First-principles data

[revPBE] Pt2Ag2AlAs [P4mm], -0.5% biaxial strain in the (100) plane: DOS within ~0.2 eV of EF = 0.543 states/eV per atom
[LAK] Zr3CN2 [P-3m1]: DOS within ~0.2 eV of EF = 0.277 states/eV per atom